Relaxed structures from a DFT study of Ge on Al's site at the threading edge (a-type) dislocation in AlN (P63mc)

They can include metastable forms and reference structures, such as a clean host or a free molecule. Learned potentials proposed many of the starting structures, and made any amorphous part.

The defect in the dipole's cell (Al339GeN340, charge -2, net moment 1 μB), relaxed in r2SCAN:
680
Lattice="26.4386 0 -0.0002 1.6211 26.9622 -0.0001 0 0 9.9566" pbc="T T T"
Al 19.92 21.901 0.009
Al 18.742 24.64 -0.001
N 8.994 9.064 1.826
N 22.226 16.216 1.846
N 23.625 18.928 1.799
N 19.887 22.002 1.823
N 22.163 0.135 1.899
N 18.894 0.185 1.902
N 25.472 0.251 1.896
N 2.359 0.429 1.896
N 15.558 0.392 1.902
N 5.674 0.605 1.899
N 12.239 0.592 1.901
N 8.957 0.684 1.902
N 20.551 2.816 1.898
N 23.782 2.821 1.897
N 0.618 2.931 1.898
N 17.307 2.907 1.902
N 3.935 3.105 1.9
N 13.999 3.097 1.904
N 7.294 3.314 1.904
N 10.643 3.317 1.906
N 18.998 5.523 1.897
N 22.173 5.477 1.895
N 25.357 5.514 1.896
N 2.145 5.639 1.901
N 15.794 5.65 1.904
N 5.441 5.857 1.909
N 12.507 5.876 1.912
N 8.978 6.257 1.937
N 20.658 8.193 1.887
N 23.719 8.18 1.887
N 17.62 8.299 1.888
N 26.774 8.264 1.888
N 3.34 8.448 1.885
N 14.638 8.486 1.886
N 6.222 8.737 1.862
N 11.769 8.766 1.862
N 22.199 10.885 1.878
N 25.186 10.926 1.879
N 19.222 10.973 1.879
N 1.698 11.099 1.882
N 16.29 11.168 1.882
N 4.601 11.355 1.878
N 13.386 11.394 1.876
N 7.495 11.614 1.863
N 10.49 11.626 1.863
N 20.734 13.627 1.866
N 23.688 13.582 1.868
N 26.613 13.748 1.875
N 17.833 13.86 1.875
N 3.076 14.004 1.88
N 14.914 14.061 1.877
N 5.999 14.224 1.876
N 11.986 14.247 1.874
N 8.992 14.306 1.874
N 25.119 16.367 1.86
N 19.373 16.546 1.862
N 1.556 16.661 1.876
N 16.441 16.739 1.871
N 4.491 16.866 1.879
N 13.492 16.902 1.876
N 7.482 16.975 1.879
N 10.497 16.986 1.879
N 21.044 19.217 1.86
N 26.396 19.305 1.868
N 18.052 19.4 1.855
N 2.902 19.503 1.876
N 5.921 19.626 1.882
N 15.066 19.555 1.875
N 8.977 19.678 1.883
N 12.034 19.653 1.882
N 24.158 21.79 1.854
N 27.44 22.049 1.879
N 4.202 22.216 1.886
N 16.792 22.158 1.875
N 7.374 22.317 1.889
N 10.524 22.342 1.889
N 13.662 22.287 1.886
N 22.142 24.379 1.904
N 25.526 24.519 1.892
N 2.425 24.725 1.891
N 18.708 24.668 1.905
N 5.705 24.89 1.893
N 15.408 24.856 1.894
N 8.946 24.983 1.895
N 12.167 24.972 1.895
Al 22.16 1.939 2.475
Al 18.916 1.985 2.478
Al 25.435 2.044 2.476
Al 2.308 2.215 2.478
Al 15.619 2.174 2.481
Al 5.644 2.402 2.479
Al 12.292 2.387 2.481
Al 8.97 2.492 2.48
Al 20.574 4.61 2.48
Al 23.768 4.617 2.48
Al 0.555 4.72 2.482
Al 17.372 4.7 2.482
Al 3.83 4.887 2.485
Al 14.113 4.881 2.486
Al 7.19 5.098 2.506
Al 10.757 5.103 2.506
Al 19.105 7.319 2.484
Al 22.183 7.272 2.483
Al 25.271 7.308 2.484
Al 1.905 7.428 2.488
Al 16.058 7.444 2.487
Al 4.911 7.619 2.49
Al 13.074 7.639 2.49
Al 7.746 7.925 2.494
Al 10.257 7.945 2.499
Al 20.685 9.987 2.481
Al 23.702 9.97 2.482
Al 17.698 10.099 2.482
Al 26.71 10.057 2.484
Al 3.232 10.244 2.484
Al 14.761 10.29 2.482
Al 6.135 10.513 2.48
Al 11.863 10.541 2.48
Al 8.997 10.762 2.479
Al 22.196 12.668 2.476
Al 25.189 12.708 2.48
Al 19.223 12.767 2.477
Al 1.694 12.893 2.481
Al 16.314 12.979 2.477
Al 4.601 13.144 2.481
Al 13.4 13.186 2.479
Al 7.516 13.365 2.483
Al 10.48 13.377 2.483
Al 23.702 15.348 2.474
Al 20.709 15.408 2.47
Al 26.627 15.535 2.477
Al 17.852 15.68 2.471
Al 3.08 15.801 2.479
Al 14.929 15.863 2.476
Al 6.013 16 2.482
Al 11.981 16.025 2.481
Al 8.995 16.078 2.482
Al 22.213 17.955 2.455
Al 25.084 18.142 2.468
Al 19.489 18.399 2.464
Al 1.484 18.462 2.475
Al 16.533 18.546 2.472
Al 4.442 18.653 2.478
Al 13.536 18.692 2.476
Al 7.463 18.758 2.479
Al 10.505 18.77 2.479
Al 22.819 20.492 2.464
Al 25.9 21.056 2.455
Al 18.363 21.189 2.461
Al 2.65 21.279 2.465
Al 15.215 21.344 2.471
Al 5.815 21.41 2.472
Al 12.089 21.441 2.475
Al 8.96 21.464 2.475
Al 20.327 23.622 2.479
Al 23.87 23.573 2.456
Al 27.245 23.822 2.463
Al 17.021 23.921 2.468
Al 4.101 23.998 2.469
Al 7.346 24.105 2.473
Al 10.558 24.13 2.474
Al 13.77 24.07 2.472
Al 22.134 26.207 2.471
Al 25.456 26.315 2.468
Al 18.803 26.425 2.482
Al 2.352 26.508 2.471
Al 15.486 26.637 2.476
Al 5.669 26.679 2.474
Al 8.951 26.778 2.475
Al 12.206 26.766 2.476
N 7.713 7.841 4.348
N 10.285 7.852 4.349
N 8.997 10.731 4.335
N 20.698 15.361 4.349
N 22.154 17.952 4.321
N 25.091 18.107 4.339
N 19.403 18.272 4.338
N 23.047 20.569 4.293
N 18.215 21.182 4.345
N 18.912 2.014 4.39
N 22.165 1.968 4.388
N 25.442 2.076 4.386
N 2.312 2.249 4.387
N 15.616 2.203 4.393
N 5.649 2.433 4.393
N 12.283 2.42 4.396
N 8.968 2.518 4.395
N 20.576 4.626 4.385
N 23.771 4.634 4.384
N 0.555 4.741 4.385
N 17.374 4.718 4.388
N 3.828 4.912 4.39
N 14.115 4.902 4.394
N 7.207 5.135 4.398
N 10.737 5.138 4.401
N 19.11 7.315 4.377
N 22.185 7.272 4.377
N 25.269 7.309 4.376
N 1.893 7.423 4.375
N 16.071 7.432 4.376
N 4.881 7.597 4.369
N 13.104 7.611 4.37
N 20.684 9.972 4.37
N 23.705 9.96 4.37
N 26.716 10.044 4.371
N 17.692 10.077 4.371
N 3.239 10.225 4.371
N 14.754 10.264 4.371
N 6.139 10.486 4.361
N 11.858 10.509 4.36
N 22.197 12.646 4.361
N 19.21 12.734 4.363
N 25.198 12.692 4.365
N 1.71 12.87 4.369
N 16.294 12.942 4.368
N 4.617 13.121 4.368
N 13.382 13.158 4.367
N 7.524 13.343 4.358
N 10.47 13.354 4.358
N 23.697 15.331 4.351
N 26.641 15.509 4.362
N 17.822 15.62 4.362
N 3.094 15.777 4.368
N 14.906 15.832 4.366
N 6.022 15.983 4.367
N 11.966 16.006 4.366
N 8.992 16.063 4.366
N 1.491 18.438 4.364
N 16.493 18.515 4.363
N 4.446 18.64 4.37
N 13.514 18.677 4.369
N 7.461 18.75 4.372
N 10.495 18.761 4.372
N 25.978 21.075 4.373
N 2.671 21.284 4.377
N 15.169 21.347 4.375
N 5.818 21.415 4.379
N 12.072 21.444 4.378
N 8.954 21.469 4.379
N 23.902 23.621 4.384
N 20.369 23.666 4.393
N 27.261 23.859 4.38
N 4.107 24.023 4.382
N 17.001 23.965 4.384
N 7.347 24.124 4.383
N 10.552 24.148 4.383
N 13.757 24.094 4.384
N 22.139 26.248 4.393
N 25.469 26.359 4.384
N 2.361 26.547 4.384
N 18.805 26.452 4.395
N 5.675 26.71 4.387
N 15.475 26.676 4.39
N 8.951 26.803 4.388
N 12.199 26.793 4.389
Al 5.43 5.864 4.946
Al 12.527 5.877 4.946
Al 8.992 6.31 4.866
Al 8.996 9.005 4.948
Al 22.193 16.251 4.92
Al 19.352 16.533 4.948
Al 23.552 18.946 4.911
Al 18.078 19.405 4.938
Al 20.925 19.377 4.883
Al 24.209 21.796 4.934
Al 22.155 0.145 4.958
Al 18.885 0.187 4.962
Al 25.468 0.275 4.96
Al 15.572 0.39 4.967
Al 2.358 0.457 4.964
Al 5.676 0.626 4.964
Al 12.247 0.605 4.965
Al 8.962 0.698 4.964
Al 20.548 2.822 4.965
Al 23.779 2.835 4.963
Al 17.307 2.916 4.965
Al 0.615 2.953 4.963
Al 3.934 3.129 4.963
Al 14.007 3.108 4.965
Al 7.297 3.338 4.958
Al 10.648 3.336 4.959
Al 19.003 5.526 4.965
Al 22.171 5.482 4.966
Al 25.352 5.523 4.965
Al 2.135 5.65 4.962
Al 15.807 5.653 4.962
Al 20.658 8.189 4.969
Al 23.717 8.178 4.969
Al 17.624 8.289 4.969
Al 26.77 8.26 4.97
Al 3.334 8.435 4.971
Al 14.646 8.468 4.97
Al 6.226 8.705 4.962
Al 11.767 8.729 4.962
Al 22.196 10.878 4.969
Al 25.188 10.919 4.97
Al 19.214 10.961 4.968
Al 1.706 11.086 4.971
Al 16.282 11.15 4.967
Al 4.614 11.335 4.969
Al 13.379 11.373 4.968
Al 7.508 11.586 4.968
Al 10.482 11.598 4.967
Al 20.722 13.616 4.962
Al 23.683 13.58 4.965
Al 26.622 13.737 4.969
Al 17.818 13.841 4.962
Al 3.089 13.987 4.968
Al 14.906 14.045 4.965
Al 6.014 14.207 4.97
Al 11.978 14.231 4.969
Al 8.996 14.293 4.969
Al 25.111 16.365 4.961
Al 1.556 16.647 4.964
Al 16.442 16.731 4.957
Al 4.496 16.853 4.97
Al 13.492 16.892 4.967
Al 7.486 16.967 4.971
Al 10.498 16.979 4.97
Al 26.361 19.297 4.951
Al 2.887 19.495 4.967
Al 5.917 19.624 4.97
Al 15.075 19.553 4.963
Al 8.978 19.677 4.97
Al 12.039 19.651 4.969
Al 20 21.745 5.005
Al 27.451 22.067 4.96
Al 4.202 22.228 4.965
Al 16.802 22.163 4.965
Al 7.375 22.326 4.968
Al 10.53 22.348 4.968
Al 13.67 22.292 4.968
Al 22.104 24.375 4.952
Al 25.514 24.545 4.953
Al 18.754 24.61 4.967
Al 2.419 24.753 4.961
Al 5.705 24.91 4.965
Al 15.427 24.866 4.965
Al 8.951 24.997 4.966
Al 12.177 24.984 4.966
N 6.222 8.738 6.841
N 11.769 8.766 6.84
N 8.994 9.064 6.804
N 7.495 11.614 6.842
N 10.49 11.626 6.841
N 20.737 13.628 6.843
N 23.685 13.582 6.843
N 22.225 16.209 6.811
N 25.112 16.37 6.838
N 19.376 16.548 6.848
N 16.442 16.74 6.848
N 23.612 18.931 6.805
N 26.386 19.309 6.838
N 18.054 19.403 6.831
N 22.165 0.135 6.877
N 18.894 0.184 6.88
N 25.473 0.251 6.874
N 2.359 0.43 6.875
N 15.558 0.39 6.88
N 5.674 0.605 6.878
N 12.239 0.591 6.88
N 8.957 0.684 6.88
N 20.551 2.816 6.876
N 23.782 2.822 6.875
N 0.618 2.931 6.876
N 17.307 2.906 6.88
N 3.935 3.105 6.878
N 13.999 3.096 6.882
N 7.294 3.314 6.882
N 10.643 3.317 6.884
N 18.998 5.523 6.876
N 22.173 5.477 6.873
N 25.357 5.514 6.875
N 2.145 5.639 6.879
N 15.794 5.65 6.882
N 5.441 5.857 6.887
N 12.507 5.876 6.891
N 8.979 6.257 6.915
N 20.658 8.193 6.866
N 23.719 8.179 6.866
N 17.621 8.299 6.867
N 26.774 8.264 6.866
N 3.34 8.448 6.864
N 14.638 8.486 6.864
N 22.199 10.884 6.856
N 25.185 10.926 6.857
N 19.223 10.973 6.857
N 1.697 11.1 6.86
N 16.29 11.169 6.86
N 4.601 11.355 6.856
N 13.387 11.394 6.854
N 26.61 13.75 6.854
N 17.835 13.86 6.856
N 3.074 14.006 6.858
N 14.915 14.061 6.855
N 5.999 14.225 6.854
N 11.986 14.247 6.853
N 8.992 14.306 6.852
N 1.552 16.664 6.854
N 4.49 16.867 6.857
N 13.492 16.902 6.855
N 7.481 16.976 6.858
N 10.496 16.986 6.857
N 21.041 19.206 6.876
N 2.9 19.505 6.854
N 5.92 19.627 6.86
N 15.064 19.557 6.854
N 8.976 19.678 6.862
N 12.033 19.654 6.861
N 24.155 21.782 6.857
N 19.929 21.978 6.868
N 27.442 22.05 6.865
N 4.203 22.216 6.866
N 16.795 22.159 6.86
N 7.374 22.317 6.868
N 10.524 22.342 6.868
N 13.662 22.288 6.867
N 22.143 24.382 6.88
N 25.527 24.518 6.871
N 2.425 24.726 6.87
N 18.711 24.663 6.875
N 5.705 24.89 6.872
N 15.409 24.856 6.874
N 8.946 24.983 6.873
N 12.167 24.973 6.874
Al 17.848 15.68 7.447
Ge 22.205 17.939 7.434
Al 25.101 18.139 7.447
Al 19.466 18.392 7.444
Al 1.481 18.466 7.449
Al 16.531 18.548 7.44
Al 22.752 20.535 7.415
Al 25.901 21.058 7.434
Al 18.369 21.193 7.424
Al 2.651 21.28 7.446
Al 15.215 21.345 7.447
Al 20.327 23.634 7.436
Al 23.867 23.58 7.43
Al 27.245 23.825 7.442
Al 17.025 23.923 7.442
Al 4.101 23.999 7.448
Al 22.135 26.21 7.445
Al 25.456 26.316 7.446
Al 22.16 1.94 7.453
Al 18.916 1.985 7.455
Al 25.435 2.044 7.454
Al 2.308 2.216 7.456
Al 15.619 2.174 7.459
Al 5.644 2.402 7.457
Al 12.292 2.387 7.459
Al 8.97 2.492 7.458
Al 20.574 4.61 7.458
Al 23.768 4.617 7.458
Al 0.555 4.72 7.46
Al 17.372 4.7 7.46
Al 3.83 4.887 7.463
Al 14.113 4.881 7.465
Al 7.19 5.098 7.484
Al 10.757 5.103 7.484
Al 19.105 7.319 7.463
Al 22.183 7.271 7.461
Al 25.271 7.308 7.463
Al 1.905 7.428 7.466
Al 16.058 7.444 7.466
Al 4.911 7.619 7.468
Al 13.074 7.639 7.468
Al 7.746 7.925 7.473
Al 10.256 7.945 7.477
Al 20.685 9.986 7.46
Al 23.702 9.97 7.46
Al 17.699 10.099 7.461
Al 26.709 10.057 7.462
Al 3.231 10.245 7.462
Al 14.762 10.29 7.46
Al 6.134 10.513 7.458
Al 11.863 10.541 7.458
Al 8.997 10.762 7.457
Al 22.197 12.665 7.456
Al 25.188 12.707 7.457
Al 19.224 12.765 7.454
Al 1.692 12.894 7.459
Al 16.314 12.979 7.455
Al 4.6 13.145 7.459
Al 13.4 13.186 7.457
Al 7.515 13.365 7.462
Al 10.48 13.378 7.461
Al 23.716 15.334 7.457
Al 20.693 15.394 7.453
Al 26.626 15.536 7.454
Al 3.078 15.803 7.457
Al 14.929 15.864 7.452
Al 6.012 16.001 7.46
Al 11.981 16.026 7.459
Al 8.995 16.078 7.461
Al 4.44 18.654 7.456
Al 13.535 18.693 7.454
Al 7.462 18.758 7.458
Al 10.505 18.77 7.457
Al 5.815 21.41 7.452
Al 12.089 21.441 7.454
Al 8.959 21.464 7.454
Al 7.346 24.105 7.452
Al 10.558 24.131 7.453
Al 13.77 24.071 7.451
Al 18.804 26.423 7.452
Al 2.352 26.509 7.45
Al 15.486 26.637 7.454
Al 5.669 26.679 7.452
Al 8.951 26.778 7.454
Al 12.206 26.766 7.454
N 4.881 7.597 9.347
N 13.104 7.612 9.348
N 7.713 7.841 9.326
N 10.286 7.852 9.327
N 20.684 9.973 9.348
N 23.705 9.96 9.349
N 26.716 10.044 9.349
N 17.692 10.078 9.349
N 3.238 10.225 9.35
N 14.755 10.265 9.35
N 6.139 10.486 9.339
N 11.858 10.509 9.339
N 8.998 10.732 9.314
N 22.198 12.648 9.34
N 19.211 12.737 9.34
N 25.2 12.69 9.341
N 1.71 12.872 9.347
N 16.298 12.947 9.346
N 4.617 13.121 9.346
N 13.383 13.159 9.345
N 7.524 13.343 9.337
N 10.471 13.355 9.336
N 23.703 15.324 9.326
N 20.704 15.366 9.324
N 26.639 15.512 9.338
N 17.832 15.635 9.337
N 3.093 15.778 9.346
N 14.909 15.833 9.343
N 6.022 15.983 9.345
N 11.967 16.006 9.344
N 8.993 16.063 9.344
N 22.188 17.909 9.289
N 25.086 18.114 9.308
N 19.447 18.317 9.327
N 1.485 18.438 9.339
N 16.505 18.514 9.336
N 4.444 18.641 9.348
N 13.519 18.677 9.347
N 22.875 20.56 9.29
N 18.26 21.168 9.322
N 18.912 2.017 9.368
N 22.165 1.969 9.366
N 25.442 2.075 9.364
N 2.312 2.248 9.366
N 15.615 2.207 9.37
N 5.649 2.433 9.371
N 12.283 2.42 9.374
N 8.968 2.518 9.373
N 20.577 4.627 9.363
N 23.771 4.634 9.362
N 0.555 4.74 9.363
N 17.374 4.719 9.366
N 3.827 4.912 9.368
N 14.115 4.903 9.372
N 7.207 5.134 9.376
N 10.737 5.138 9.379
N 19.11 7.316 9.355
N 22.185 7.272 9.355
N 25.27 7.309 9.355
N 1.893 7.423 9.353
N 16.071 7.433 9.354
N 7.461 18.751 9.351
N 10.497 18.761 9.35
N 25.927 21.059 9.351
N 2.656 21.282 9.357
N 15.187 21.343 9.351
N 5.814 21.415 9.357
N 12.078 21.443 9.356
N 8.955 21.469 9.357
N 23.883 23.617 9.356
N 20.364 23.701 9.36
N 27.251 23.853 9.358
N 4.104 24.021 9.36
N 17.01 23.961 9.362
N 7.346 24.123 9.361
N 10.553 24.147 9.362
N 13.76 24.092 9.362
N 22.138 26.253 9.37
N 25.465 26.354 9.363
N 2.359 26.544 9.362
N 18.804 26.461 9.369
N 5.674 26.709 9.365
N 15.476 26.674 9.368
N 8.951 26.803 9.366
N 12.199 26.792 9.367
Al 8.992 6.31 9.845
Al 22.155 0.147 9.938
Al 18.885 0.193 9.94
Al 25.466 0.273 9.939
Al 15.569 0.396 9.946
Al 2.357 0.455 9.942
Al 5.676 0.626 9.942
Al 12.248 0.604 9.944
Al 8.963 0.697 9.942
Al 20.548 2.824 9.943
Al 23.779 2.835 9.942
Al 17.307 2.918 9.943
Al 0.615 2.952 9.942
Al 3.933 3.128 9.941
Al 14.006 3.11 9.943
Al 7.297 3.338 9.936
Al 10.648 3.335 9.937
Al 19.003 5.527 9.944
Al 22.172 5.483 9.944
Al 25.352 5.523 9.943
Al 2.135 5.65 9.94
Al 15.807 5.654 9.94
Al 5.43 5.864 9.924
Al 12.527 5.878 9.924
Al 20.658 8.19 9.947
Al 23.717 8.178 9.948
Al 17.624 8.29 9.948
Al 26.77 8.26 9.948
Al 3.334 8.435 9.949
Al 14.647 8.469 9.948
Al 6.226 8.705 9.94
Al 11.767 8.729 9.94
Al 8.996 9.005 9.926
Al 22.196 10.878 9.949
Al 25.189 10.918 9.95
Al 19.215 10.963 9.947
Al 1.706 11.086 9.949
Al 16.283 11.153 9.946
Al 4.614 11.335 9.947
Al 13.379 11.373 9.946
Al 7.509 11.586 9.946
Al 10.482 11.599 9.946
Al 20.721 13.617 9.946
Al 23.687 13.574 9.95
Al 26.621 13.738 9.947
Al 17.821 13.848 9.94
Al 3.089 13.987 9.947
Al 14.906 14.046 9.944
Al 6.014 14.207 9.948
Al 11.978 14.231 9.947
Al 8.996 14.293 9.947
Al 25.111 16.368 9.945
Al 19.363 16.544 9.933
Al 1.557 16.647 9.943
Al 16.442 16.73 9.939
Al 4.496 16.853 9.948
Al 13.493 16.891 9.946
Al 7.486 16.967 9.949
Al 10.498 16.979 9.948
Al 23.566 18.955 9.915
Al 20.982 19.311 9.936
Al 26.358 19.29 9.942
Al 18.071 19.396 9.933
Al 2.883 19.493 9.947
Al 15.08 19.55 9.943
Al 5.915 19.623 9.949
Al 12.041 19.65 9.947
Al 8.978 19.676 9.949
Al 24.143 21.787 9.904
Al 27.425 22.059 9.935
Al 4.194 22.226 9.944
Al 16.816 22.159 9.944
Al 7.373 22.325 9.946
Al 10.532 22.347 9.946
Al 13.679 22.289 9.946
Al 22.108 24.392 9.936
Al 25.506 24.538 9.933
Al 2.414 24.748 9.94
Al 5.703 24.909 9.943
Al 15.428 24.864 9.944
Al 8.951 24.996 9.944
Al 12.178 24.982 9.944
Al 22.206 16.21 9.954
